DFT results

Formula, Space group, System, Functional, Remark, Result, lab value
rhombohedral ScZnAlO₄, No. 160, -, PBEsol, -, c33 301.7 GPa; c44 62.78 GPa, -
hexagonal SiGe, No. 194, "(0001) surface plane, 19.3 Å film, hydrogen-capped", HSE06@PBE, -, VBM depth below vacuum 4.8 eV, -
monoclinic InGa₂Al₃P₆, No. 8, "neutral Al-site vacancy (site 3 of 3), 36-atom cell, from the pure elements", MACE-MPA-0 (machine-learned potential), -, energy of formation 3.4 eV, -
trigonal WMoN₂, No. 156, -, PBE, -, electronic density of states near the Fermi level (within about 0.4 eV) 0.654 states/eV per atom, -
tetragonal ZrO₂ (zirconium oxide), No. 137, "(100) surface plane, 9.0 Å film", HSE06@PBE, -, calculated band-gap energy 4.9 eV, "bulk ZrO2 (tetragonal, P42/nmc): band gap = 5.8 eV"
monoclinic Nb₂W₂SSe₇, No. 6, "Se-site As (site 7 of 7), 1 in 14", PBE+D3(BJ), -, cell length a 5.743 Å; lattice parameter b 3.318 Å; cell parameter along the c axis 12.63 Å; average distance from the dopant site to its 3 nearest neighbors 2.608 Å; relative change in mean atomic volume -0.651 %, -
rosiaite (lead metaantimonate), -, -, TPSS, doubtful: it includes the strain energy of another functional's geometry, heat of formation -1.5 eV atom⁻¹, -
tetragonal Nb₃Sb, No. 131, under -2.4% of biaxial strain in the (001) plane, r2SCAN, -, electronic density of states near the Fermi level (within about 0.4 eV) 0.494 states/eV per atom, -
orthorhombic RuNiSi₂, No. 31, -, PBE, -, wavenumber of the lowest-lying optical phonon at the Brillouin zone centre (negative if imaginary) 118.5 cm^-1, -
trigonal SnSi₅C₆, No. 156, "Si-site Al (site 1 of 5), 1 in 15", PBE, doubtful, net spin magnetisation per cell 0.251 μ_B; largest local magnetic moment (spin contribution) 0.037 μ_B, -
monoclinic Pb₉Cd₃SeS₅Te₆, No. 8, -, PET-OMAD-S (machine-learned potential), -, heat of formation -0.4 eV atom⁻¹, -
AlB2N2P, Cm, "neutral P vacancy, 36-atom cell", r2SCAN+D3(BJ), -, average outward displacement of the defect's nearest neighbors -0.094 Å; largest displacement of a host atom 0.585 Å, -
gamma-Ge3N4, Fd-3m, "Al substituting for Ge (4-fold site), 1 in 12", LDA, doubtful: it includes the strain energy of another functional's geometry, substitutional energy -0.8 eV, -
4H-SiC, P63mc, "(10-10) surface, 10.7 Å film, hydrogen-capped", PBE+D4, -, EA 2.2 eV, -
Ta2NbVO8, C222, -, PBEsol, -, total magnetic moment per atom 0.3 μB/atom, -
TiNbO4, Cmmm, "(100) surface, 13.4 Å film", PBE, -, avg. NN distance r_NN 1.920 Å; film thickness t from the outermost nuclear positions 12.92 Å; minimum atomic pair distance r_min 1.822 Å, -
rock salt caesium bromide, No. 225, -, PBEsol, -, calculated largest E_g near the Fermi energy 4.316 eV; calculated gap between the highest occupied and lowest unoccupied levels 4.316 eV, CsBr (Pm-3m): band gap = 7.3 eV
trigonal TiMoN₂, No. 164, "(101̄0) surface plane, 9.8 Å film", revPBE, doubtful: it includes the strain energy of another functional's geometry, surface energy σ 1.7 J/m2, -
orthorhombic Sc₂InN₃, No. 71, -, PBE, -, calculated minimum direct band gap 1.643 eV, -
NiCuAl, P3m1, "(11-20) surface, 5.3 Å film", EAM (force field), -, surface energy σ 1.5 J/m2, -
rhombohedral Na (elemental sodium), No. 166, -, WC, -, ρλ product along [001] 13.99 10⁻¹⁶ Ω m², -
hexagonal TiO (titanium(II) oxide), No. 194, "Ti-site Hf, 1 in 18", PBEsol, -, electronic density of states near the Fermi level (within about 0.4 eV) 0.431 states/eV per atom, -
α′-Ag₃In, -, "(111) surface plane, 4.9 Å film", PBE+D3(BJ), -, E_vac − E_F 4.2 eV, -
WMo, Cmmm, "(100) surface, 6.3 Å film", SevenNet-l3i5 (machine-learned potential), -, surface energy σ 4.2 J/m2, -